Simulation summary

According to r2SCAN, CaGa2Ge (P4/mmm) has a lattice constant a of 4.242 Å, a lattice constant c of 4.456 Å, a density of 5.223 g/cm³, a mean distance to the nearest neighbour of 2.999 Å and a mean distance from Ge to its 12 nearest neighbours of 3.050 Å. According to HSE06, CsKPH (P3m1) has a lattice constant a of 5.532 Å, a lattice constant c of 4.992 Å, a density of 2.560 g/cm³, a mean distance to the nearest neighbour of 2.434 Å and a mean distance from K to its 6 nearest neighbours of 3.277 Å. According to r2SCAN, magnesium at the silver position in BaScAgS2Se (Cmcm) (sublattice concentration 1/6) has a lattice constant a of 4.052 Å, a lattice constant b of 13.93 Å, a lattice constant c of 10.26 Å, a mean distance from the doped site to its 4 nearest neighbours of 2.415 Å and a change in volume per atom of 0.363 %. At the r2SCAN level, In substituting for Si in Ta2Si (I4/mcm) (12.5% In) shows a lattice constant a of 6.213 Å, a lattice constant c of 5.102 Å, a mean distance from the doped site to its 10 nearest neighbours of 2.717 Å and a change in volume per atom of 2.515 %.